Computed values

SrAlSiN3 in P21, neutral Al-on-Sr antisite defect (Al_Sr), 48 atoms per supercell, pure elements as reference by PBEsol → defect formation energy 2.56 eV
MgHg2Se3 in Cm by r²SCAN → mass per unit volume 6.452 g/cm3, nearest-neighbor distance averaged over all atoms 2.619 angstrom, unit cell dimension a 7.484 angstrom, cell length b 12.96 angstrom, c-axis lattice parameter 7.458 angstrom, β (conventional cell) 109.5 deg
MgCd3STe3 in R3m, neutral Cd vacancy (next to 1 S and 3 Te), 32-atom cell by r²SCAN → average outward displacement of the defect's nearest neighbors -0.191 angstrom, largest displacement magnitude among host-lattice atoms 0.219 angstrom
UPTe in I4/mmm by r²SCAN → electronic density of states near the Fermi level (within about 0.2 eV) 0.922 states/eV per atom, spin polarization near the Fermi level 70.33 %, highest spin moment of any atom 1.971 μB [measured: ordered moment = 1.4 μB (UGeTe type, for U)]
Zn2SnGeAs4 in I-4 by HSEsol → calculated band gap E_g 0.75 eV
Ti5PdSb2 in I4/mcm by PBEsol → elastic constant C33 232.4 GPa, elastic constant C44 14.02 GPa, ν_VRH 0.363
Cu2PdSn in Pmn21, neutral Pd-on-Sn antisite defect (Pd_Sn), 32 atoms per supercell, pure elements as reference by HSE06 (remark: doubtful: it includes the strain energy of another functional's geometry) → defect formation energy 0.28 eV
LaPdZn2Si in Imm2 by MGGAC → electronic density of states near the Fermi level (within about 0.2 eV) 0.456 states/eV per atom
Zn4Ga6AlIn5 in C2/m by PBEsol → ΔH_f 0.09 eV/atom
CoCrP2 in P21/m, (010) surface, 9.2 Å film by r²SCAN (remark: doubtful: it includes the strain energy of another functional's geometry) → γ_surf 1.84 J m⁻²
SrCu3O4 in Cmmm, neutral Sr vacancy, 32-atom cell, from the pure elements by MACE-MPA-0 (machine-learned potential) → defect formation energy 5.88 eV
Sr2SiO4 (distrontium silicate) in Fddd, (010)-oriented surface, thickness t = 12.7 Å by r²SCAN+D3(BJ)-ATM → calculated band gap E_g 2.97 eV
WSiGe in P3212 by PBEsol → Hill-averaged shear modulus G_H 130.3 GPa, VRH Young's modulus 324.6 GPa, largest normal-mode wavenumber at the simulation cell's Brillouin-zone center 361.2 cm-1, alloy formation enthalpy from the P6222 parent compounds WSi2 and WGe2 30.70 meV per atom, ν_VRH 0.246, longitudinal sound velocity v_l (polycrystalline) 5.891 km/s
V4CrIr5 in P4/mmm by PBEsol → bulk elastic modulus 308 GPa
HfTa4CN3 in Cm by vdW-DF-cx → electronic density of states near the Fermi level (within about 0.4 eV) 0.375 states/eV per atom
NiAs-type aluminium phosphide in P63/mmc by WC → electronic density of states near the Fermi level (within about 0.4 eV) 0.187 states/eV per atom